Computed values

AlGa5N6 in P31m | LDA (remark: doubtful: it includes the strain energy of another functional's geometry) | formation energy per atom: -0.9 eV atom⁻¹
CuPt-ordered GaAlAs2 | optB88-vdW (remark: doubtful: it includes the strain energy of another functional's geometry) | formation energy per atom: -0.5 eV atom⁻¹
LaSnPb2 in P4/mmm | PET-OMat-S (machine-learned potential) | formation energy per atom: -0.5 eV atom⁻¹
rutile-type zirconia in P4_2/mnm | SevenNet-l3i5 (machine-learned potential) | formation energy per atom: -3.3 eV atom⁻¹ [observed: ZrO2 (baddeleyite, P21/c): formation enthalpy -258.2 kcal/mol]
La2Pd2Pt2Ga3Al3 in P-3m1 | GGA-PBE (remark: doubtful: it includes the strain energy of another functional's geometry) | formation energy per atom: -0.8 eV atom⁻¹
MgAl2Si2 in P-3m1 | GGA-PBEsol | formation energy per atom: 0.0 eV atom⁻¹
zincblende mercury sulfide | GGA-PBE (remark: doubtful: it includes the strain energy of another functional's geometry) | formation energy per atom: -0.2 eV atom⁻¹ [observed: formation enthalpy -53.6 kJ/mol (metacinnabar, 298 K)]
Mg2CdZnTe2O2 in Pm | r²SCAN | formation energy per atom: -1.3 eV atom⁻¹